Simulation summary

crystal  space group  method  result
CsDyZnTe3  Cmcm, no. 63  r2SCAN+rVV10  elastic constant (C44) 7.8 GPa; elastic constant (C55) 18.4 GPa; elastic constant (C66) 15.7 GPa
CuTi2O2(PO4)2  P21/c, no. 14  r2SCAN  elastic constant (C44) 52.0 GPa; elastic constant (C55) 54.9 GPa; elastic constant (C66) 70.1 GPa; elastic constant (C15) 13.3 GPa; elastic constant (C25) 9.2 GPa; elastic constant (C35) 21.4 GPa
TaNi4Ag  F-43m, no. 216  r2SCAN  elastic constant (C11) 341 GPa; elastic constant (C12) 168 GPa; elastic constant (C44) 117 GPa
LiCoPdO4  Imma, no. 74  r2SCAN+U  elastic constant (C11) 246 GPa; elastic constant (C12) 76.9 GPa; elastic constant (C13) 100 GPa; elastic constant (C22) 255 GPa; elastic constant (C23) 117 GPa; elastic constant (C33) 220 GPa
Sc2GaGe2  Immm  r2SCAN  elastic constant (C11) 164 GPa; elastic constant (C12) 64.1 GPa; elastic constant (C13) 53.1 GPa; elastic constant (C22) 139 GPa; elastic constant (C23) 47.5 GPa; elastic constant (C33) 191 GPa
K4CdAs2  R-3m, no. 166  r2SCAN+rVV10  elastic constant (C11) 30.2 GPa; elastic constant (C12) 10.2 GPa; elastic constant (C13) 8.1 GPa; elastic constant (C33) 41.1 GPa; elastic constant (C44) 4.7 GPa; elastic constant (C14) -1.3 GPa
BaMgCu2  P63/mmc, no. 194  r2SCAN  elastic constant (C11) 71.7 GPa; elastic constant (C12) 43.8 GPa; elastic constant (C13) 18.0 GPa; elastic constant (C33) 57.1 GPa; elastic constant (C44) 9.9 GPa
Y4Ru3Rh  Pmmm, no. 47  r2SCAN  elastic constant (C11) 210 GPa; elastic constant (C12) 73.4 GPa; elastic constant (C13) 73.4 GPa; elastic constant (C22) 181 GPa; elastic constant (C23) 101 GPa; elastic constant (C33) 182 GPa
VRh2Cu  Pmmn, no. 59  r2SCAN  elastic constant (C11) 407 GPa; elastic constant (C12) 177 GPa; elastic constant (C13) 156 GPa; elastic constant (C22) 305 GPa; elastic constant (C23) 239 GPa; elastic constant (C33) 345 GPa
BaMg4Pd2  P42/mnm, no. 136  r2SCAN  elastic constant (C11) 71.5 GPa; elastic constant (C12) 36.3 GPa; elastic constant (C13) 41.4 GPa; elastic constant (C33) 80.9 GPa; elastic constant (C44) 30.4 GPa; elastic constant (C66) 26.7 GPa
C6H9ClCuN2O4  P-1, no. 2  r2SCAN+rVV10  elastic constant (C44) 22.7 GPa; elastic constant (C55) 11.9 GPa; elastic constant (C66) 13.4 GPa; elastic constant (C14) 4.5 GPa; elastic constant (C15) 2.5 GPa; elastic constant (C16) 2.0 GPa
Y5BS4  I4/m  r2SCAN  elastic constant (C11) 194 GPa; elastic constant (C12) 46.0 GPa; elastic constant (C13) 29.0 GPa; elastic constant (C33) 235 GPa; elastic constant (C44) 49.9 GPa; elastic constant (C66) 62.9 GPa
Ni2Al2Si  P-3m1, no. 164  r2SCAN  elastic constant (C11) 296 GPa; elastic constant (C12) 124 GPa; elastic constant (C13) 77.4 GPa; elastic constant (C33) 323 GPa; elastic constant (C44) 116 GPa; elastic constant (C14) -8.7 GPa
high-temperature clinopyroxene LiCrSi2O6  -  r2SCAN+U  elastic constant (C44) 83.0 GPa; elastic constant (C55) 76.2 GPa; elastic constant (C66) 102 GPa; elastic constant (C15) 25.1 GPa; elastic constant (C25) 2.9 GPa; elastic constant (C35) -3.0 GPa
PtSbSe4  C2/m, no. 12  r2SCAN+rVV10  elastic constant (C44) 27.0 GPa; elastic constant (C55) 12.8 GPa; elastic constant (C66) 10.3 GPa; elastic constant (C15) -2.6 GPa; elastic constant (C25) -0.6 GPa; elastic constant (C35) -10.4 GPa
NaAlP2O7 (sodium aluminium diphosphate)  P21/c, no. 14  r2SCAN  elastic constant (C11) 210 GPa; elastic constant (C12) 53.9 GPa; elastic constant (C13) 59.8 GPa; elastic constant (C22) 136 GPa; elastic constant (C23) 61.8 GPa; elastic constant (C33) 211 GPa
Nb2Co2GaSb  I-42d, no. 122  r2SCAN  elastic constant (C11) 323 GPa; elastic constant (C12) 105 GPa; elastic constant (C13) 105 GPa; elastic constant (C33) 318 GPa; elastic constant (C44) 86.1 GPa; elastic constant (C66) 87.7 GPa
V3WMn4  Pmmm, no. 47  r2SCAN  elastic constant (C11) 209 GPa; elastic constant (C12) 58.1 GPa; elastic constant (C13) 54.5 GPa; elastic constant (C22) 215 GPa; elastic constant (C23) 38.5 GPa; elastic constant (C33) 211 GPa
Gd(NO3)3  P21/c, no. 14  r2SCAN+rVV10  elastic constant (C11) 47.4 GPa; elastic constant (C12) 18.1 GPa; elastic constant (C13) 13.9 GPa; elastic constant (C22) 89.2 GPa; elastic constant (C23) 7.1 GPa; elastic constant (C33) 43.8 GPa
Ti6IrGa5  Immm  r2SCAN  elastic constant (C11) 198 GPa; elastic constant (C12) 113 GPa; elastic constant (C13) 103 GPa; elastic constant (C22) 206 GPa; elastic constant (C23) 88.8 GPa; elastic constant (C33) 207 GPa
Nb2PtSe6  C2/m, no. 12  r2SCAN+rVV10  elastic constant (C11) 43.5 GPa; elastic constant (C12) 12.9 GPa; elastic constant (C13) 19.5 GPa; elastic constant (C22) 138 GPa; elastic constant (C23) 28.1 GPa; elastic constant (C33) 147 GPa
ordered Sr0.5Ca0.5HfO3  Imm2, no. 44  r2SCAN  elastic constant (C11) 300 GPa; elastic constant (C12) 74.3 GPa; elastic constant (C13) 124 GPa; elastic constant (C22) 307 GPa; elastic constant (C23) 96.6 GPa; elastic constant (C33) 336 GPa
HgTe (mercury(II) telluride)  Pnma, no. 62  r2SCAN+rVV10  elastic constant (C11) 23.6 GPa; elastic constant (C12) 13.8 GPa; elastic constant (C13) 16.0 GPa; elastic constant (C22) 66.4 GPa; elastic constant (C23) 24.5 GPa; elastic constant (C33) 25.6 GPa
Sr3Ga8Ti3O20  P-1, no. 2  r2SCAN+U  elastic constant (C24) -7.0 GPa; elastic constant (C25) -8.0 GPa; elastic constant (C26) -20.8 GPa; elastic constant (C34) -14.5 GPa; elastic constant (C35) -22.1 GPa; elastic constant (C36) -4.5 GPa
Ti2Mo6Al  C2/m  r2SCAN  elastic constant (C46) 8.2 GPa
Zr2PdGa3  P63/mmc, no. 194  r2SCAN  elastic constant (C11) 228 GPa; elastic constant (C12) 86.6 GPa; elastic constant (C13) 85.1 GPa; elastic constant (C33) 249 GPa; elastic constant (C44) 70.2 GPa
ordered ScGa1.5Al1.5  Pmmm, no. 47  r2SCAN  elastic constant (C11) 192 GPa; elastic constant (C12) 46.2 GPa; elastic constant (C13) 42.9 GPa; elastic constant (C22) 184 GPa; elastic constant (C23) 39.0 GPa; elastic constant (C33) 175 GPa
La3Zn2Ge4  C2/m, no. 12  r2SCAN  elastic constant (C11) 122 GPa; elastic constant (C12) 56.8 GPa; elastic constant (C13) 29.7 GPa; elastic constant (C22) 139 GPa; elastic constant (C23) 45.1 GPa; elastic constant (C33) 134 GPa
Y5MgRh4  P4/mmm, no. 123  r2SCAN  elastic constant (C11) 133 GPa; elastic constant (C12) 85.8 GPa; elastic constant (C13) 58.9 GPa; elastic constant (C33) 90.6 GPa; elastic constant (C44) 35.4 GPa; elastic constant (C66) 32.7 GPa
ordered CaSe0.5S0.5  R-3m, no. 166  r2SCAN  elastic constant (C11) 106 GPa; elastic constant (C12) 28.3 GPa; elastic constant (C13) 34.6 GPa; elastic constant (C33) 100 GPa; elastic constant (C44) 45.6 GPa; elastic constant (C14) 8.8 GPa
Sr2PtGeN  P21/m, no. 11  r2SCAN  elastic constant (C44) 10.1 GPa; elastic constant (C55) 28.3 GPa; elastic constant (C66) 18.2 GPa; elastic constant (C15) -1.2 GPa; elastic constant (C25) 1.8 GPa; elastic constant (C35) 14.4 GPa
Pd(NO3)2·2H2O  P21/c  r2SCAN+rVV10  elastic constant (C46) 3.6 GPa